First-principles data

Calculations on YTi2As3 (I4/mmm) with r2SCAN meta-GGA yield an atomic volume of 19.8 A^3/atom.